Simulation summary

DFT-r2SCAN gives monoclinic Al$_3$GaN$_2$P$_2$ (No. 6) (under uniaxial strain of +1.5% in the [001] direction) a lattice constant a of 5.652 Å, a lattice constant b of 3.452 Å, a lattice constant c of 6.147 Å, a density of 3.332 g/cm³, a mean distance to the nearest neighbour of 2.036 Å and a shortest distance from P to its first shell of neighbours of 2.285 Å.

DFT-r2SCAN predicts that orthorhombic HfZr$_2$N (hafnium zirconium nitride) (No. 71) has a lattice constant a of 3.349 Å, a lattice constant b of 4.386 Å, a lattice constant c of 9.868 Å, a density of 8.591 g/cm³ and a mean distance to the nearest neighbour of 2.231 Å.